First-principles data

| Crystal | Case | Theory | Remark | Closest-contact distance r<sub>min</sub> from adsorbate Mo to surface Mo [Å] | d(N_ads–Mo_surf), shortest [Å] | Precursor Mo height relative to the top of the undisturbed layer (highest heavy atom) [Å] | net charge of the adsorbed molecule by Bader charge analysis [e] |
|---|---|---|---|---|---|---|---|
| Mo(110) (clean surface) | bis(tert-butylimido)bis(dimethylamido)molybdenum adsorbed on a full inhibitor layer of bis(dimethylamino)dimethylsilane (bound by SiMe2(NMe2)2 → SiC6H17N2* + ½ H2; 2.0 per nm²), less one molecule per cell,, 1.54 nm² surface unit cell | r2SCAN+rVV10 | the inhibitors move aside, over an unknown barrier | 3.02 | 2.04 | -1.7 | -0.74 |